{"formula": "cubic BaPbO3", "xc": "DFT-LDA", "remark": "doubtful", "DOS near EF (about ±0.2 eV) [states/eV per atom]": 0.124}
{"formula": "Al2CS", "sg": "R3m", "xc": "PET-MAD-S 1.6 (machine-learned potential)", "incompressibility [GPa]": 98}